DFT results

Within PBEsol, MnFeGa4O8 (F-43m) (uniaxial [110] strain of -2.4%) (remark: not the ground state; doubtful) is found to have a DOS near E_F (about ±0.4 eV) of 0.207 states/eV per atom and a spin polarisation in the vicinity of the Fermi level of -95.59 %.
Pb2CGe (Cm) (-1% biaxial strain in the (100) plane) was studied in LDA (remark: doubtful), where its DOS near E_F (about ±0.4 eV) equals 0.321 states/eV per atom.
TaSiC2 (P3m1) was studied in PBE, where its DOS near E_F (about ±0.4 eV) equals 0.218 states/eV per atom, its polycrystalline shear modulus in the Voigt-Reuss-Hill approximation equals 100.5 GPa, its isotropic Young's modulus in the Voigt–Reuss–Hill (VRH) scheme equals 259.3 GPa, its elastic stiffness c11 equals 372.4 GPa, its elastic stiffness c12 equals 104.0 GPa and its elastic stiffness c13 equals 121.4 GPa.
LaCrGe3 (P63/mmc) (no spin) was studied in r2SCAN, where its DOS near E_F (about ±0.4 eV) equals 0.603 states/eV per atom.